| formula | symmetry | theory | result |
|---|---|---|---|
| EuFe2Al8 | Pbam | DFT (r2SCAN) | nearest-neighbour bond length d(Fe–Al) 2.33 angstrom; nearest-neighbour bond length d(Eu–Al) 3.15 angstrom |
| Ta-Nb-W compound Ta$_{3}$Nb$_{2}$W | Imma, no. 74 | DFT (r2SCAN) | nearest-neighbour bond length d(Ta–W) 2.79 angstrom; nearest-neighbour bond length d(Ta–Nb) 2.84 angstrom |
| europium aluminum americium oxide EuAl$_{3}$AmO$_{7}$ | Cmm2, no. 35 | DFT (r2SCAN) | nearest-neighbour bond length d(Al–O) 1.73 angstrom; nearest-neighbour bond length d(Am–O) 2.43 angstrom; nearest-neighbour bond length d(Eu–O) 2.48 angstrom |
| lithium terbium germanide LiTbGe | P-62m, no. 189 | DFT (r2SCAN) | nearest-neighbour bond length d(Li–Ge) 2.69 angstrom; nearest-neighbour bond length d(Tb–Ge) 2.99 angstrom |